diamond (carbon), substitutional Ti, charge +1, spin 1/2, about C1 symmetry, nucleus: C with 4 C at 1.53 to 1.55 Å, 3.63 Å from the atom with the most spin; HSE06 hybrid DFT; ¹³C Fermi contact term a 6.23 MHz; dipolar ¹³C hyperfine coupling constant T (A∥ = a_iso + 2T) 2.50 MHz; site spin magnetisation (Voronoi-cell integration) 0.016 electrons; spin-up minus spin-down s occupation in the atom's PAW sphere 0.001 electrons; l = 1 component of the spin population in the atom's PAW sphere 0.011 electrons
4H-silicon carbide in P6_3mc, vanadium replacing Si, 4H polytype, charge 0, spin 1/2, on the quasi-cubic site of Si, about Cs symmetry, nucleus: C with 3 Si at 1.87 to 1.88 Å and 1 V at 1.99 Å, 1.99 Å from the atom with the most spin; PBEsol on HSE06 geometries (remark: a mean over unlike nuclei or directions; not a gapped ground state in this method); ¹³C Fermi contact term a -15.9 MHz; dipolar ¹³C hyperfine coupling constant T (A∥ = a_iso + 2T) -0.76 MHz; site spin magnetisation (Voronoi-cell integration) -0.002 electrons